Computed values

Formula; Symmetry; System; Theory; Remark; Result; measured
orthorhombic SiSe2; Ibam; +3% biaxial strain in the (100) plane; PET-OMat-S+D3(BJ) (machine-learned potential); -; lowest zone-center optical phonon frequency (negative if imaginary) 52.96 1/cm; -
CaH2; Fm-3m; external pressure of 3 GPa; PET-OMat-S+D3(BJ) (machine-learned potential); -; lowest zone-center optical phonon frequency (negative if imaginary) 771.0 1/cm; -
CdLiPtSn; F-43m; -; PET-MAD-S 1.6 (machine-learned potential); -; lowest zone-center optical phonon frequency (negative if imaginary) 112.6 1/cm; -
HfSSe3Sn; P3m1; -; DFT (LDA); -; lowest zone-center optical phonon frequency (negative if imaginary) 28.25 1/cm; -
MgZnO2; R-3m; -0.5% biaxial strain in the (0001) plane; DFT-PBE; -; lowest zone-center optical phonon frequency (negative if imaginary) 184.2 1/cm; -
ordered Ba0.5Ca0.5FCl; P4mm; -0.8% axial strain in the [001] direction; DFT (LDA); -; "lowest zone-center optical phonon frequency (negative if imaginary) 103.9 1/cm; mean electronic dielectric constant ε∞ 3.231; directionally averaged long-wavelength refractive index 1.798; refractive index difference ne − no -0.019"; -
Ba2HfO6Pb; P4/mmm; -; DFT-PBE; -; lowest zone-center optical phonon frequency (negative if imaginary) 18.69 1/cm; -
AlCsOS; Pmm2; -; MACE-MPA-0 (machine-learned potential); -; lowest zone-center optical phonon frequency (negative if imaginary) 37.28 1/cm; -
Al2NP; R3m; -; revPBE; -; lowest zone-center optical phonon frequency (negative if imaginary) 151.7 1/cm; -
SeSn; -; two-dimensional structure; PET-OMAD-S (machine-learned potential); -; lowest zone-center optical phonon frequency (negative if imaginary) 29.82 1/cm; -
YbMg2SbBi; P3m1; -2.25% uniaxial strain along [0001], other dimensions held; SevenNet-l3i5 (machine-learned potential); -; lowest zone-center optical phonon frequency (negative if imaginary) 53.27 1/cm; -
Cu7InO4; P2/m; -; MACE-MPA-0 (machine-learned potential); -; lowest zone-center optical phonon frequency (negative if imaginary) 44.81 1/cm; -
AlBC2Na2; P-6m2; external pressure of 2 GPa; PET-MAD-S 1.6 (machine-learned potential); -; lowest zone-center optical phonon frequency (negative if imaginary) 115.0 1/cm; -
Na3OCl; Pm-3m; -; DFT (LDA); -; "lowest zone-center optical phonon frequency (negative if imaginary) 81.60 1/cm; mean electronic dielectric constant ε∞ 2.972; directionally averaged long-wavelength refractive index 1.724; refractive index difference ne − no 0.000"; -
Li5FBr4; I4/mmm; -; SevenNet-0 (machine-learned potential); -; lowest zone-center optical phonon frequency (negative if imaginary) -238.2 1/cm; -
ordered InTe0.25Se0.5S0.25; P3m1; -; SevenNet-l3i5+D3(BJ) (machine-learned potential); -; lowest zone-center optical phonon frequency (negative if imaginary) 15.76 1/cm; -
Ag3EuHg2; Cmmm; -; SevenNet-0 (machine-learned potential); -; lowest zone-center optical phonon frequency (negative if imaginary) 23.87 1/cm; -
beta-Ge3N4; P63/m; +3% biaxial strain in the (0001) plane; DFT-PBEsol; -; "lowest zone-center optical phonon frequency (negative if imaginary) 106.0 1/cm; mean electronic dielectric constant ε∞ 5.469"; -
Al4C6Nb3; R-3m; -; PET-OMat-S (machine-learned potential); -; lowest zone-center optical phonon frequency (negative if imaginary) 89.95 1/cm; -
cubic SrTiO3; Pm-3m; +0.75% shear strain between [110] and [001]; DFT-PBEsol; doubtful; lowest zone-center optical phonon frequency (negative if imaginary) -77.96 1/cm; -
ordered Sn1.5Ge1.5N4; Imm2; -; r2SCAN+D3(BJ)-ATM; -; lowest zone-center optical phonon frequency (negative if imaginary) 112.7 1/cm; -
Ba2O9Sn3Sr; Cmmm; -; MACE-MPA-0+D3(BJ) (machine-learned potential); -; lowest zone-center optical phonon frequency (negative if imaginary) 44.93 1/cm; -
BaFCl; P4/nmm; on the lattice of BaFBr; DFT-PBE; -; "lowest zone-center optical phonon frequency (negative if imaginary) 67.49 1/cm; mean electronic dielectric constant ε∞ 2.801; directionally averaged long-wavelength refractive index 1.673; refractive index difference ne − no -0.018"; unstrained BaFCl (tetragonal, P4/nmm): refractive index 1.64 (at 589 nm)
ordered CdTe0.25Se0.25S0.5; Cm; -; revPBE; -; lowest zone-center optical phonon frequency (negative if imaginary) 26.60 1/cm; -
BiSbTe3; -; two-dimensional structure, in-plane strain: +2%, biaxial; PET-MAD-S 1.6 (machine-learned potential); -; lowest zone-center optical phonon frequency (negative if imaginary) 39.55 1/cm; -
ordered Ge0.25Si0.75; R3m; external pressure of 0.5 GPa; DFT-PBE; -; lowest zone-center optical phonon frequency (negative if imaginary) 93.29 1/cm; -
hexagonal-diamond Ge; P63/mmc; +1.2% biaxial strain in the (0001) plane; LAK; -; lowest zone-center optical phonon frequency (negative if imaginary) 63.85 1/cm; -
Nb2W; P-3m1; -; DFT-r2SCAN; -; lowest zone-center optical phonon frequency (negative if imaginary) 148.3 1/cm; -
LaAlO3; Imma; +3.38% shear strain between [100] and [010]; DFT-PBEsol; -; "lowest zone-center optical phonon frequency (negative if imaginary) 56.25 1/cm; mean electronic dielectric constant ε∞ 4.750; directionally averaged long-wavelength refractive index 2.179"; "unstrained LaAlO3 (R-3c): refractive index 2 (single crystal, at 611 nm); unstrained LaAlO3 (phase not stated): electronic permittivity 4"
ILiO4; I41/a; -; PBEsol+D3; -; lowest zone-center optical phonon frequency (negative if imaginary) 55.36 1/cm; -
ordered GaTe0.5Se0.5; P-6m2; external pressure of 1 GPa; PBE+D3(BJ); -; lowest zone-center optical phonon frequency (negative if imaginary) 27.29 1/cm; -
AgF2Li; Pmn21; -; DFT-PBE; -; "lowest zone-center optical phonon frequency (negative if imaginary) 14.47 1/cm; mean electronic dielectric constant ε∞ 3.013; directionally averaged long-wavelength refractive index 1.736"; -